DFT results

| Formula | Symmetry | Theory | Result |
|---|---|---|---|
| Na2SnS3 | No. 15 | r2SCAN | magnetization M 0.0 μB per atom |
| TaNbH6As4O18 | No. 1 | r2SCAN | density ρ 4.15 g/cm^3; E_compound − E_competing phases 20 meV atom⁻¹; cohesive energy 4.63 eV atom⁻¹ |